Simulation summary

* ordered Mg$_{0.75}$Zn$_{0.25}$O (space group Pmm2, orthorhombic): DD-RSH-CAM calculated smallest direct gap 6.277 eV